Computed values

[r2SCAN+rVV10] otherwise clean InSb(110), reaction H2(g) + Cl* → H* + HCl(g) (exchange with a surface group; the molecule's H atom bonds to the surface group's Cl atom, and the rest of the molecule stays on the surface) at a surface In atom, a neighbouring Sb bears H, 1.80 nm² cell: Bader charge on the reacting Cl atom in the transition state = -0.34 e